| compound | symmetry | method | volume per atom [Å³/atom] |
|---|---|---|---|
| KBa2HfTe5 | Cmcm | r2SCAN+rVV10 | 34.0 |